{"compound": "monoclinic VW2HfO8", "space_group": "P2/m", "system": "constrained to the HfW2NbO8 lattice", "method": "DFT (r2SCAN)", "density of states within about 0.4 eV of the Fermi level [states/eV per atom]": 0.488}
{"compound": "orthorhombic IrRu2HfO8", "space_group": "Pmmm", "method": "SCAN", "density of states within about 0.4 eV of the Fermi level [states/eV per atom]": 0.490}
{"compound": "palladium (Pd)", "method": "DFT (PBE)", "remark": "doubtful: the average over energy may be far from the value at the Fermi level itself, and can even change the other way", "density of states within about 0.4 eV of the Fermi level [states/eV per atom]": 1.679}
{"compound": "skutterudite Ru4LaSb12", "method": "DFT (PBEsol)", "remark": "doubtful", "density of states within about 0.4 eV of the Fermi level [states/eV per atom]": 0.298}